compound	space group	case	theory	remark	E_form [eV]
InAl2N3	Cmc2_1, #36	neutral nitrogen-site vacancy (next to 3 Al and 1 In), 24-atom cell, from the pure elements	PBE	doubtful: it includes the strain energy of another functional's geometry	4.12
Hf2Zr2C3	R3m, #160	neutral hafnium-site vacancy (site 1 of 2), 28-atom cell, from the pure elements	PBEsol	-	8.33